DFT results

Crystal & Symmetry & Case & Theory & Remark & Result \\
\hline
cubic ordered ZnSe$_{0.25}$S$_{0.75}$ & P-43m, No. 215 & Cr$_{\mathrm{Zn}}$ center, ordered phase of the alloy & DFT (r2SCAN) & - & number of unpaired electrons in the +2 charge state 2; number of unpaired electrons in the +1 charge state 3; number of unpaired electrons in the 0 charge state 4; number of unpaired electrons in the -1 charge state 5; on-site magnetic moment of Cr in the +2 charge state, integrated over the PAW sphere 2.15 μ_B; on-site magnetic moment of Cr in the +1 charge state, integrated over the PAW sphere 2.77 μ_B \\
dissociation of adsorbed Al(C₂H₅)Cl₂ into adsorbed AlCl₂ and C₂H₅ on the Al-terminated (110) surface of D0₂₃ ZrAl₃ & - & - & r2SCAN+rVV10//rev-vdW-DF2 & this method puts whole depositions too far uphill & surface reaction energy ΔE, each adsorbate in its own cell 0.37 eV \\